{"compound": "spinel cadmium thioaluminate", "space_group": "Fd-3m, no. 227", "system": "neutral Cd vacancy (V_Cd), periodic cell with 28 atoms", "method": "PBE", "remark": "doubtful: the moment doesn't fit the electron count, so bands are partly filled on this k-mesh", "net spin moment of the cell [μB]": 1.321, "largest spin moment on one atom [μB]": 0.250}